Calculated properties

When the reaction CHCHCHCHC* + O* → CCHCHCHC* + OH* on Ir(211) is calculated with harmonic transition-state theory on RPBE//rev-vdW-DF2 (remark: the barrier may be far too high, as the path may not begin at the reactant's lowest pose), the log10 of the forward reaction rate per site in s⁻¹ at unit coverages and 200 °C is -1.9, the log10 of the forward reaction rate per site in s⁻¹ at unit coverages and 300 °C is 0.8, the log10 of the forward reaction rate per site in s⁻¹ at unit coverages and 400 °C is 2.6 and the log10 of the site-normalized backward rate constant in s⁻¹ at unit coverages, 300 °C is 2.0. When the reaction Ru(chd)(CO)* → Ru(CO)* + chd* on Ru(0001) (chd: 1,3-cyclohexadiene) is calculated with harmonic transition-state theory on optB88-vdW//rev-vdW-DF2 (remark: the same calculation in rev-vdW-DF2 missed its lab check on barriers; close to its periodic image, so may depend on the cell's size; DFT didn't follow the whole path), the log10(k1/s⁻¹), forward step, T = 200 °C is 4.8, the log10(k1/s⁻¹), forward step, T = 300 °C is 6.2, the log10(k1/s⁻¹), forward step, T = 400 °C is 7.2 and the log10 of the site-normalized backward rate constant in s⁻¹ at unit coverages, 300 °C is 6.5.